[r2SCAN-D4//ωB97X-D3(BJ)] electron-induced dipolar dissociation of gaseous MoSCl3 into S⁻ and MoCl3⁺ (remark: not checked against measurements): 0 K thermochemical threshold energy = 10.97 eV
[r2SCAN + transition-state theory with r2SCAN vibrations] the Ni vacancy on Si-terminated fluorite NiSi2(111), ideal cut, lowest-energy termination (remark: this method missed its lab check on pure metals' adatoms; which defect holds an off-stoichiometry is unsure; a lower path may exist; a lower form of the defect may exist; this ideal face wouldn't be stable in equilibrium): log10 surface mass diffusivity δD [cm³/s], stoichiometric crystal, 100 °C = -43.0, log10 surface mass diffusivity δD [cm³/s], stoichiometric crystal, 300 °C = -31.0, log10 surface mass diffusivity δD [cm³/s], stoichiometric crystal, 400 °C = -27.6